First-principles data

[r²SCAN] trigonal FeHfS2 in P-31m (remark: not the ground state; doubtful: the cell and its end members may not have kept one structure): alloy formation enthalpy from the P63/mmc parent compounds HfS and FeS = -123.7 meV atom⁻¹
[r²SCAN] trigonal Fe5HfS6 in P-31m (remark: not the ground state; doubtful: the cell and its end members may not have kept one structure): alloy formation enthalpy from the P63/mmc parent compounds HfS and FeS = -159.9 meV atom⁻¹